When BaMgIrGa₂ [P4/mmm] is calculated with r2SCAN, the density of electronic states at εF is 0.46 per eV per atom.
We ran r2SCAN on WAlSi [Fdd2] and found that its density of electronic states at εF is 0.42 per eV per atom.
When Hf₂Co₅B₄ [Fmmm] is calculated with r2SCAN, the density of electronic states at εF is 0.45 per eV per atom.
When TiPt₂Cu [Pmmn] is calculated with r2SCAN, the density of electronic states at εF is 0.42 per eV per atom.
When Ni₂RhCu₃ [P2₁/m] is calculated with r2SCAN, the density of electronic states at εF is 0.81 per eV per atom.
When ScNiRuSi2 [I-4m2] is calculated with r2SCAN, the density of electronic states at εF is 0.47 per eV per atom.
We ran r2SCAN on Sr2Au3SnGe4 [P-4m2] and found that its density of electronic states at εF is 0.31 per eV per atom.
When Sc2MgPd9 [P4/mmm] is calculated with r2SCAN, the density of electronic states at εF is 0.76 per eV per atom.
We ran r2SCAN on V₈Ga₂Al [C2/m] and found that its density of electronic states at εF is 0.53 per eV per atom.
We ran r2SCAN on CaLa4Ag5 [P4/mmm] and found that its density of electronic states at εF is 0.76 per eV per atom.
When YZrIn2 [Cmmm] is calculated with r2SCAN, the density of electronic states at εF is 0.58 per eV per atom.
We ran r2SCAN on Ba2CoPdN [P4/mmm] and found that its density of electronic states at εF is 0.29 per eV per atom.
We ran r2SCAN on SrPtIn [P2₁/m] and found that its density of electronic states at εF is 0.54 per eV per atom.
We ran r2SCAN on BaMgAuZn2 [Imm2] and found that its density of electronic states at εF is 0.60 per eV per atom.
When Y₅GeTe₅ [C2/m] is calculated with r2SCAN+rVV10, the density of electronic states at εF is 0.22 per eV per atom.
We ran r2SCAN on NdNiSn [Pnma] and found that its density of electronic states at εF is 0.78 per eV per atom.
When LaPd₄Ag [F-43m] is calculated with r2SCAN, the density of electronic states at εF is 0.86 per eV per atom.
When BaIrCuGa₂ [P4/mmm] is calculated with r2SCAN, the density of electronic states at εF is 0.30 per eV per atom.
When Ca₆MgGa₅ [Cmmm] is calculated with r2SCAN, the density of electronic states at εF is 0.47 per eV per atom.
When LaPtIn₄ [Cmcm] is calculated with r2SCAN, the density of electronic states at εF is 0.31 per eV per atom.
We ran r2SCAN on Ni₆Pt₅Ge [Immm] and found that its density of electronic states at εF is 1.11 per eV per atom.
We ran r2SCAN+rVV10 on La₄IrPtSe₂ [P2/m] and found that its density of electronic states at εF is 0.70 per eV per atom.
We ran r2SCAN on Sc₄C₂Se [Cmcm] and found that its density of electronic states at εF is 0.37 per eV per atom.
We ran r2SCAN on K₄Ag₃F₁₀ [I4/mmm] and found that its density of electronic states at εF is 0.24 per eV per atom.